Computed values

At the LAK on r²SCAN geometries level, an O atom (bonded to 4 Zn; 2.87 Å from the defect) at an O vacancy (charge 0; the missing O was bonded to 4 Zn; nearest metals Zn at 1.6 Å, Zn at 1.8 Å, Zn at 1.8 Å, Zn at 2.2 Å and Zn at 2.7 Å) in a-InZnO (In:Zn = 1:5) (remark: such values missed their lab check; a learned potential made the glass; it may ionize in a larger cell) shows a quadrupole coupling C_Q of ¹⁷O of -2.39 MHz. At the LAK on r²SCAN geometries level, an O atom (bonded to 3 Ga; 3.66 Å from the defect) at an O vacancy (charge 0; the missing O was bonded to 3 Ga; nearest metals Ga at 1.4 Å, Ga at 1.6 Å, Ga at 2.8 Å, Ga at 3.2 Å and Ga at 3.4 Å) in a-InGaO (In:Ga = 1:5) (remark: such values missed their lab check; a learned potential made the glass) shows a quadrupole coupling C_Q of ¹⁷O of 5.61 MHz. According to LAK on r²SCAN geometries, an O atom (bonded to 1 Ga and 3 Zn; 2.72 Å from the defect) at an O vacancy (charge 0; the missing O was bonded to 4 Zn; nearest metals Zn at 1.6 Å, Zn at 1.7 Å, Zn at 1.9 Å, Zn at 2.4 Å and Zn at 3.1 Å) in a-GaZnO (Ga:Zn = 1:5) (remark: such values missed their lab check; a learned potential made the glass) has a quadrupole coupling C_Q of ¹⁷O of -2.30 MHz. According to r²SCAN, an O atom (bonded to 1 Ga and 2 Zn; 2.99 Å from the defect) at interstitial H (charge -1; as H on metal; nearest metals Zn at 1.7 Å, Ga at 1.7 Å, Zn at 2.5 Å, Zn at 2.9 Å and Zn at 3.1 Å) in amorphous In-Ga-Zn oxide (In:Ga:Zn = 1:3:6) (remark: such values missed their lab check; a learned potential made the glass; usually not the lowest form at this charge) has a quadrupole coupling C_Q of ¹⁷O of 4.66 MHz and a field-gradient asymmetry η of 0.85. According to r²SCAN, an O atom (bonded to 2 In, 1 Ga and 1 Zn; 2.94 Å from the defect) at an O vacancy (charge +2; the missing O was bonded to 1 Ga and 3 Zn; nearest metals Zn at 2.2 Å, Zn at 2.3 Å, Zn at 2.3 Å, Ga at 2.7 Å and Zn at 3.2 Å) in a-InGaZnO (In:Ga:Zn = 1:1:2) (remark: such values missed their lab check; a learned potential made the glass) has a quadrupole coupling C_Q of ¹⁷O of -3.34 MHz and a field-gradient asymmetry η of 0.64. According to r²SCAN, an O atom (bonded to 1 In and 2 Ga at 1.82 to 2.10 Å) in a-InGaZnO (In:Ga:Zn = 2:1:3) (defect-free, quenched sample 5) (remark: such values missed their lab check; a learned potential made the glass) has a quadrupole coupling C_Q of ¹⁷O of 3.79 MHz and a field-gradient asymmetry η of 0.20. At the r²SCAN level, an O atom (bonded to 3 Ga at 1.87 to 2.10 Å) in glassy Ga₂O₃ (defect-free, quenched sample 6) (remark: such values missed their lab check; a learned potential made the glass) shows a quadrupole coupling C_Q of ¹⁷O of 4.15 MHz and a field-gradient asymmetry η of 0.29. At the r²SCAN level, an O atom (bonded to 1 Ga and 2 Zn; 3.19 Å from the defect) at an O vacancy with one H 2.6 Å away (charge -1; as H on metal; the missing O was bonded to 4 Zn; the metals nearest to the vacant site are Zn at 1.5 Å, Zn at 1.6 Å, Zn at 1.8 Å, Zn at 2.1 Å and Zn at 3.5 Å) in amorphous Ga-Zn oxide (Ga:Zn = 1:2) (remark: such values missed their lab check; a learned potential made the glass; metals trap two of the electrons, and in HSE06 such forms are almost never as stable as charge +1) shows a quadrupole coupling C_Q of ¹⁷O of 5.14 MHz and a field-gradient asymmetry η of 0.16. At the r²SCAN level, an O atom (bonded to 4 Ga; 2.86 Å from the defect) at an O vacancy holding one H (charge -1; as H on metal; the missing O was bonded to 2 Ga and 1 Zn; nearest metals Ga at 1.8 Å, Ga at 1.9 Å, Ga at 3.1 Å, Ga at 3.1 Å and Zn at 3.3 Å) in a-GaZnO (Ga:Zn = 2:1) (remark: such values missed their lab check; a learned potential made the glass; metals trap two of the electrons) shows a quadrupole coupling C_Q of ¹⁷O of -1.92 MHz and a field-gradient asymmetry η of 0.59. At the LAK on r²SCAN geometries level, an O atom (bonded to 3 Ga; 3.74 Å from the defect) at interstitial H (charge -1; as a hydroxyl; nearest metals Zn at 2.5 Å, Ga at 2.5 Å, Ga at 2.5 Å, Ga at 2.6 Å and Ga at 2.8 Å) in a-GaZnO (Ga:Zn = 5:1) (remark: such values missed their lab check; a learned potential made the glass; metals trap two of the electrons; includes a lasting rearrangement of the glass) shows a quadrupole coupling C_Q of ¹⁷O of 5.21 MHz. At the r²SCAN level, an O atom (bonded to 2 In and 2 Zn at 1.92 to 2.52 Å) in a-InGaZnO (In:Ga:Zn = 5:1:6) (defect-free, quenched sample 7) (remark: such values missed their lab check; a learned potential made the glass) shows a quadrupole coupling C_Q of ¹⁷O of 3.58 MHz and a field-gradient asymmetry η of 0.32. At the HSE06 on r²SCAN geometries level, an O atom (bonded to 2 In and 2 Zn at 2.05 to 2.18 Å) in a-InZnO (In:Zn = 5:1) (defect-free, quenched sample 6) (remark: such values missed their lab check; a learned potential made the glass) shows a quadrupole coupling C_Q of ¹⁷O of -1.95 MHz. According to HSE06 on r²SCAN geometries, an O atom (bonded to 1 In, 1 Ga and 1 Zn; 3.91 Å from the defect) at interstitial H (charge -1; as a hydroxyl; nearest metals Zn at 2.5 Å, In at 2.6 Å, Zn at 2.9 Å, In at 2.9 Å and Zn at 3.4 Å) in a-InGaZnO (In:Ga:Zn = 1:1:4) (remark: such values missed their lab check; a learned potential made the glass; metals trap two of the electrons, and in HSE06 such forms are almost never as stable as charge +1; includes a lasting rearrangement of the glass) has a quadrupole coupling C_Q of ¹⁷O of 5.31 MHz. According to HSE06 on r²SCAN geometries, an O atom (bonded to 2 In and 1 Ga at 1.80 to 2.10 Å) in a-InGaZnO (In:Ga:Zn = 10:1:1) (defect-free, quenched sample 6) (remark: such values missed their lab check; a learned potential made the glass) has a quadrupole coupling C_Q of ¹⁷O of 5.54 MHz. According to r²SCAN, an O atom (bonded to 2 In and 1 Ga at 1.87 to 2.10 Å) in amorphous In-Ga-Zn oxide (In:Ga:Zn = 1:2:1) (defect-free, quenched sample 5) (remark: such values missed their lab check; a learned potential made the glass) has a quadrupole coupling C_Q of ¹⁷O of 5.60 MHz and a field-gradient asymmetry η of 0.24. At the HSE06 on r²SCAN geometries level, an O atom (bonded to 3 In and 1 Zn; 2.89 Å from the defect) at an O vacancy (charge +2; the missing O was bonded to 3 In and 1 Zn; nearest metals In at 2.2 Å, Zn at 2.2 Å, In at 2.5 Å, In at 2.5 Å and Zn at 3.2 Å) in a-InZnO (In:Zn = 1:2) (remark: such values missed their lab check; a learned potential made the glass; includes a lasting rearrangement of the glass) shows a quadrupole coupling C_Q of ¹⁷O of -3.76 MHz. At the r²SCAN level, an O atom (bonded to 1 In, 1 Ga and 1 Zn at 1.86 to 2.19 Å) in a-InGaZnO (In:Ga:Zn = 3:1:1) (defect-free, quenched sample 8) (remark: such values missed their lab check; a learned potential made the glass) shows a quadrupole coupling C_Q of ¹⁷O of 4.98 MHz and a field-gradient asymmetry η of 0.41. At the r²SCAN level, an O atom (bonded to 1 Ga and 2 Zn at 1.82 to 2.01 Å) in amorphous In-Ga-Zn oxide (In:Ga:Zn = 1:4:1) (defect-free, quenched sample 3) (remark: such values missed their lab check; a learned potential made the glass) shows a quadrupole coupling C_Q of ¹⁷O of -3.27 MHz and a field-gradient asymmetry η of 0.76. At the r²SCAN level, an O atom (bonded to 1 In, 1 Ga and 2 Zn; 2.87 Å from the defect) at an O vacancy (charge 0; the missing O was bonded to 1 In, 1 Ga and 2 Zn; nearest metals Ga at 1.7 Å, Zn at 2.0 Å, In at 2.4 Å, Zn at 2.5 Å and Ga at 3.2 Å) in a-InGaZnO (In:Ga:Zn = 3:2:1) (remark: such values missed their lab check; a learned potential made the glass) shows a quadrupole coupling C_Q of ¹⁷O of -2.00 MHz and a field-gradient asymmetry η of 0.83. At the LAK on r²SCAN geometries level, an O atom (bonded to 2 In and 2 Zn; 2.86 Å from the defect) at an O vacancy (charge +2; the missing O was bonded to 1 In and 3 Zn; nearest metals Zn at 1.8 Å, Zn at 2.0 Å, In at 2.7 Å, Zn at 2.7 Å and In at 3.3 Å) in a-InZnO (In:Zn = 2:1) (remark: such values missed their lab check; a learned potential made the glass) shows a quadrupole coupling C_Q of ¹⁷O of 2.89 MHz. According to r²SCAN, an O atom (bonded to 2 In and 1 Ga at 1.83 to 2.10 Å) in amorphous In-Ga oxide (In:Ga = 3:1) (defect-free, quenched sample 7) (remark: such values missed their lab check; a learned potential made the glass) has a quadrupole coupling C_Q of ¹⁷O of 5.04 MHz and a field-gradient asymmetry η of 0.60. According to r²SCAN, an O atom (bonded to 2 In and 1 Zn; 2.92 Å from the defect) at an O vacancy holding two H (charge 0; as two H on metals; the missing O was bonded to 1 In, 1 Ga and 1 Zn; nearest metals Ga at 1.7 Å, Zn at 2.1 Å, In at 2.2 Å, Zn at 3.4 Å and Ga at 3.5 Å) in a-InGaZnO (In:Ga:Zn = 2:1:2) (remark: such values missed their lab check; a learned potential made the glass) has a quadrupole coupling C_Q of ¹⁷O of 5.67 MHz and a field-gradient asymmetry η of 0.42. At the LAK on r²SCAN geometries level, an O atom (bonded to 2 In and 1 Ga; 3.45 Å from the defect) at interstitial H (charge -1; as H on metal; nearest metals Ga at 1.5 Å, Ga at 2.8 Å, Ga at 3.0 Å, Ga at 3.3 Å and In at 3.4 Å) in a-InGaO (In:Ga = 1:2) (remark: such values missed their lab check; a learned potential made the glass; usually not the lowest form at this charge) shows a quadrupole coupling C_Q of ¹⁷O of 5.89 MHz. At the HSE06 on r²SCAN geometries level, an O atom (bonded to 2 In and 1 Ga; 2.92 Å from the defect) at an O vacancy with one H 3.3 Å away (charge -1; as H on metal; the missing O was bonded to 3 In and 1 Zn; the metals nearest to the vacant site are In at 1.7 Å, In at 2.1 Å, In at 2.5 Å, In at 2.7 Å and Zn at 3.7 Å) in a-InGaZnO (In:Ga:Zn = 3:1:2) (remark: such values missed their lab check; a learned potential made the glass; it may ionize in a larger cell; metals trap two of the electrons, and in HSE06 such forms are almost never as stable as charge +1) shows a quadrupole coupling C_Q of ¹⁷O of 5.44 MHz. According to LAK on r²SCAN geometries, an O atom (bonded to 2 Ga and 2 Zn; to 2 Ga and 1 Zn without the defect; 2.44 Å from the defect) at an O vacancy holding two H (charge +2; as one H on metal and a hydroxyl; the missing O was bonded to 2 Ga and 1 Zn; nearest metals Ga at 1.7 Å, Ga at 1.9 Å, Zn at 2.3 Å, Zn at 2.7 Å and Ga at 3.4 Å) in amorphous Ga-Zn oxide (Ga:Zn = 1:1) (remark: such values missed their lab check; a learned potential made the glass) has a quadrupole coupling C_Q of ¹⁷O of -2.33 MHz. According to HSE06 on r²SCAN geometries, an O atom (bonded to 2 In and 2 Ga at 1.89 to 2.25 Å) in a-InGaZnO₄ (cooling rate 3 K/ps) (defect-free, quenched sample 6) (remark: such values missed their lab check; a learned potential made the glass) has a quadrupole coupling C_Q of ¹⁷O of -2.49 MHz. At the r²SCAN level, an O atom (bonded to 2 In and 2 Zn; 2.98 Å from the defect) at interstitial H (charge -1; as H on metal; nearest metals Zn at 1.7 Å, In at 1.9 Å, Zn at 2.6 Å, In at 3.2 Å and In at 3.3 Å) in a-InGaZnO (In:Ga:Zn = 5:1:3) (remark: such values missed their lab check; a learned potential made the glass; usually not the lowest form at this charge; includes a lasting rearrangement of the glass) shows a quadrupole coupling C_Q of ¹⁷O of -2.33 MHz and a field-gradient asymmetry η of 0.73. At the LAK on r²SCAN geometries level, an O atom (bonded to 2 In and 1 Ga; 2.89 Å from the defect) at an O vacancy holding two H (charge 0; as two H on metals; the missing O was bonded to 4 In; nearest metals In at 2.2 Å, In at 2.2 Å, In at 2.3 Å, In at 2.4 Å and Ga at 3.7 Å) in amorphous In-Ga oxide (In:Ga = 2:1) (remark: such values missed their lab check; a learned potential made the glass) shows a quadrupole coupling C_Q of ¹⁷O of 4.64 MHz. At the r²SCAN level, an O atom (bonded to 2 In and 1 Zn; 3.59 Å from the defect) at an O vacancy holding one H (charge +1; as H on metal; the missing O was bonded to 1 In and 2 Zn; nearest metals Zn at 1.8 Å, In at 2.1 Å, Zn at 2.4 Å, Zn at 3.4 Å and Zn at 3.5 Å) in amorphous In-Zn oxide (In:Zn = 1:1) (remark: such values missed their lab check; a learned potential made the glass; the structure isn't a minimum in HSE06) shows a quadrupole coupling C_Q of ¹⁷O of 3.74 MHz and a field-gradient asymmetry η of 0.68. At the HSE06 on r²SCAN geometries level, an O atom (bonded to 4 In at 2.10 to 2.54 Å) in glassy In₂O₃ (defect-free, quenched sample 5) (remark: such values missed their lab check; a learned potential made the glass) shows a quadrupole coupling C_Q of ¹⁷O of 3.53 MHz. At the r²SCAN level, an O atom (neighbours Ga at 2.01 Å (which has 5 O), In at 2.16 Å (5 O), In at 2.24 Å (4 O), In at 2.34 Å (6 O); 2.62 Å from the defect) at an O vacancy (charge +2; the missing O was bonded to 2 In and 1 Ga; nearest metals In at 2.3 Å, In at 2.4 Å, Ga at 3.3 Å, In at 3.4 Å and In at 3.6 Å) in a-InGaO (In:Ga = 1:1) (remark: such values missed their lab check; a learned potential made the glass; the sign means little, as η is near 1) shows a quadrupole coupling C_Q of ¹⁷O of -3.00 MHz and a field-gradient asymmetry η of 0.86. At the r²SCAN level, an O atom (bonded to 1 In and 3 Zn; 3.73 Å from the defect) at an O vacancy with one H 2.5 Å away (charge -1; as H on metal; the missing O was bonded to 1 In and 3 Zn; the metals nearest to the vacant site are Zn at 1.5 Å, Zn at 1.7 Å, In at 2.1 Å, Zn at 2.1 Å and Zn at 3.1 Å) in a-InZnO (In:Zn = 1:3) (remark: such values missed their lab check; a learned potential made the glass; it may ionize in a larger cell; metals trap two of the electrons, and in HSE06 such forms are almost never as stable as charge +1) shows a quadrupole coupling C_Q of ¹⁷O of 3.28 MHz and a field-gradient asymmetry η of 0.34.